Simulation summary

Compound, Case, Theory, Remark, Result
NiAl(110) (clean surface), "F atom (bonded to Ta; one of 3 alike) of intact adsorbed TaF5, adsorption density 1.08 nm⁻²", r2SCAN+rVV10, -, d_F-Ta 1.86 Å; vertical distance above the highest heavy atom of the adsorbate-free surface 2.9 Å
hydroxylated (0001) surface of α-Al2O3 with a bridging OH density of 15.3 nm⁻², "F atom (bonded to Ta; accepting an H bond from O; one of 5 alike) of intact adsorbed TaF5, adsorption density 0.73 nm⁻²", r2SCAN+rVV10, a bond of the surface opens, "d_F-Ta 1.89 Å; length of the hydrogen bond accepted from oxygen, measured between H and the acceptor 1.88 Å; vertical distance above the highest heavy atom of the adsorbate-free surface 2.5 Å"